| Formula | Symmetry | System | Functional | Remark | Result | measured |
|---|---|---|---|---|---|---|
| Zn₃Co₂Hf₃ | P31m | - | DFT-r2SCAN | - | a-axis lattice constant 6.770 Å; length of lattice vector c 3.229 Å | - |
| ZnSe | Pmmn | (100) surface, 6.0 Å film | DFT-r2SCAN | - | E_surf 0.41 J m⁻² | ZnSe (F-43m): surface energy = 0.6 J/m² ((110) face, fracture energy, fracture experiments) |
| Mo₃W₂Nb₂ (001) surface | C2/m | 7.0 Å thick film | DFT-HSE06 | doubtful | near-Fermi-level density of states (DOS, window half-width ≈ 0.2 eV) 0.675 states/eV per atom | - |
| In8P5As3 | P3m1 | neutral In vacancy (site 2 of 8), 48-atom cell | DFT-PBEsol | doubtful: the moment doesn't fit the electron count, so bands are partly filled on this k-mesh | total spin magnetic moment of the cell 0.706 μB; largest local magnetic moment (spin contribution) 0.190 μB | - |
| HfPt2Si2 | I4/mmm | neutral Hf vacancy, 25-atom cell | AM05 | - | near-Fermi-level density of states (DOS, window half-width ≈ 0.4 eV) 0.530 states/eV per atom | - |
| CePdIn4 | Cmcm | (110) surface, 4.4 Å film | DFT-PBEsol | - | average distance from each atom to its closest neighbor 2.720 Å; film thickness t from the outermost nuclear positions 3.259 Å; minimum interatomic distance 2.653 Å | - |
| Zn₆MgO₇ | R3 | neutral Zn-site vacancy (site 1 of 2), 28 atoms/cell | DSH | - | calculated energy of the lowest unoccupied state relative to the highest occupied state 1.691 eV; total spin magnetic moment of the cell 2 μB; largest local magnetic moment (spin contribution) 0.799 μB | - |
| Ag₂Ta₃ (110) surface | I4/mmm | 4.7 Å thick film | EAM (force field) | - | E_surf 1.49 J m⁻² | - |
| PtHf₂Se₄Te₂ | Cm | - | SCAN | - | calculated minimum direct band gap 0.452 eV | - |
| SrPb3S4 | Cmmm | Sb substituting for S (next to 5 Pb and 1 Sr), 1 in 16 | DFT-HSE06 | - | calculated widest band gap in the vicinity of the Fermi level 1.075 eV; calculated energy of the lowest unoccupied state relative to the highest occupied state 0.000 eV | - |
| ZrZnAg₂Se₄ | Fmm2 | - | MN15 | - | threshold energy for strong absorption (10 per micrometer) 4.324 eV; spectral reflectance at 589 nm 19.55 %; RI at 589 nm 2.585; k at 589 nm 0.000; RI at 193 nm 2.125; k at 193 nm 2.041 | - |
| CoC₄N₂H₄Cl₂ | - | neutral N on the C site in a sheet, vs. pure elements, 26 atoms/cell | DFT-r2SCAN | doubtful | E_form 1.03 eV | - |